DFT results

Compound & Space group & System & Theory & Remark & Result \\
\hline
LaAlGe & I41md & +1.5% uniaxial strain along [110], other dimensions held & DFT (PBE) & - & density of states within about 0.2 eV of the Fermi energy 0.258 states/eV per atom; energy difference ΔE with respect to the unstrained lattice 2.227 meV/atom; uniaxial stress σ (positive in tension) 1.940 GPa \\
MoReTe$_{4}$ & P-6m2 & - & DFT (PBE) & - & density of states within about 0.2 eV of the Fermi energy 0.548 states/eV per atom; spin polarization near E$_{F}$ 28.32 %; max. atomic spin moment m$_{s}$ 0.501 μB \\
AsRuO$_{3}$ & R3m & +1.6% isotropic strain within the (0001) plane & DFT (LDA) & - & density of states within about 0.2 eV of the Fermi energy 0.600 states/eV per atom; energy difference ΔE with respect to the unstrained lattice 4.043 meV/atom; average in-plane stress (σ$_{xx}$ + σ$_{yy}$)/2 (tensile > 0) 3.391 GPa \\
WMo & Cmme & - & DFT (PBEsol) & - & density of states within about 0.2 eV of the Fermi energy 0.549 states/eV per atom; average band velocity magnitude at E$_{F}$ 7.380 10⁵ m/s \\
TaP & P-6m2 & at 2.5 GPa & DFT (PBE) & - & density of states within about 0.2 eV of the Fermi energy 0.141 states/eV per atom \\
CoNiAl$_{2}$ & P2/m & - & DFT (r2SCAN) & - & density of states within about 0.2 eV of the Fermi energy 0.487 states/eV per atom; average band velocity magnitude at E$_{F}$ 4.477 10⁵ m/s; spin polarization near E$_{F}$ -35.93 %; max. atomic spin moment m$_{s}$ 1.103 μB \\
Sr$_{2}$CoMnO$_{5}$ & P4/mmm & +1.2% strain applied along the [001] axis & revPBE & - & density of states within about 0.2 eV of the Fermi energy 0.657 states/eV per atom; spin polarization near E$_{F}$ -72.39 %; max. atomic spin moment m$_{s}$ 3.163 μB; energy difference ΔE with respect to the unstrained lattice 1.163 meV/atom; uniaxial stress σ (positive in tension) 2.167 GPa \\
HfZr$_{2}$TiSi$_{4}$ & Pmm2 & at 12 GPa & DFT (PBE) & - & density of states within about 0.2 eV of the Fermi energy 0.452 states/eV per atom \\
FeB-type HfSi & - & -2% strain applied along the [100] axis & DFT (PBEsol) & - & density of states within about 0.2 eV of the Fermi energy 0.224 states/eV per atom; energy difference ΔE with respect to the unstrained lattice 4.088 meV/atom; uniaxial stress σ (positive in tension) -3.908 GPa \\
ZrMoCS & P-6m2 & - & DFT (PBE) & - & density of states within about 0.2 eV of the Fermi energy 0.504 states/eV per atom \\
MnCo$_{3}$Ni & R3m & at 2 GPa & DFT (r2SCAN) & - & density of states within about 0.2 eV of the Fermi energy 0.910 states/eV per atom; spin polarization near E$_{F}$ -51.21 %; max. atomic spin moment m$_{s}$ 2.739 μB \\
LiRuZn$_{2}$ & Fm-3m & - & WC & - & density of states within about 0.2 eV of the Fermi energy 0.469 states/eV per atom; average band velocity magnitude at E$_{F}$ 5.004 10⁵ m/s \\
CuAuO2 & R-3m & at 8 GPa & DFT (PBE) & doubtful & density of states within about 0.2 eV of the Fermi energy 0.740 states/eV per atom \\
Mo2Ru2CN3 & P3m1 & - & DFT (PBEsol) & - & density of states within about 0.2 eV of the Fermi energy 0.826 states/eV per atom \\
MoSSe & P-3m1 & with the lattice vectors of HfSSe & rev-vdW-DF2 & doubtful & density of states within about 0.2 eV of the Fermi energy 0.656 states/eV per atom \\
KTiS$_{2}$ & R-3m & -1.5% isotropic strain within the (11-20) plane & DFT (PBEsol) & - & density of states within about 0.2 eV of the Fermi energy 0.479 states/eV per atom; average band velocity magnitude at E$_{F}$ 2.105 10⁵ m/s; spin polarization near E$_{F}$ 48.76 %; max. atomic spin moment m$_{s}$ 0.775 μB \\